Calculated properties

Formula  Case  Theory  Remark  Jump length across the barrier [Å]  Maximum displacement of any glass atom between the initial and final states of the hop [Å]  Saddle-point energy of that single hop relative to its higher-energy endpoint (lower-precision settings) [eV]  Em of that single hop from its lower-energy site (coarser settings) [eV]
low-density amorphous SiO2  one Cl2 molecule, one amorphous cell, at its Si9O9 ring bottleneck, nearest atom 2.82 Å from the center in the gas-free matrix, minimum penetrant–matrix distance Cl–O 2.96 Å  r²SCAN+rVV10  the glass is a bond-switching model  2.4  0.1  0.12  0.23
amorphous silicon oxycarbide with 9% C and no H (modelled as Si42C10O64)  one NH3 molecule, at one cell's bottleneck, in a ring of 14 Si, 2 C and 12 O atoms, centred 2.97 Å from the nearest atom of the undisturbed glass, closest contact H to O 2.45 Å  r²SCAN+rVV10  the glass is a bond-switching model; for the intact gas, which may also react with the glass; a lower path may be missing  3.8  0.3  0.46  0.53
hydrogenated amorphous carbon (a-C:H) with 36% H (modelled as C96H54)  one HF molecule, at one cell's bottleneck, in a ring of 24 C atoms, centred 1.69 Å from the nearest atom of the undisturbed glass, closest contact H to C 1.76 Å  r²SCAN+rVV10  the glass is a bond-switching model  4.5  0.2  0.62  0.72
amorphous SiBCN with 8% H (modelled as Si28B24N54C8H10)  one triplet O2 molecule, at one cell's bottleneck, in a ring of 2 Si, 5 B, 2 C and 5 N atoms, centred 1.31 Å from the nearest atom of the undisturbed glass, closest contact O to H 1.96 Å  r²SCAN+rVV10  the glass is a bond-switching model; the search can miss sites where the gas takes an electron or reacts; for the intact gas, which may also react with the glass  5.1  0.6  0.19  1.68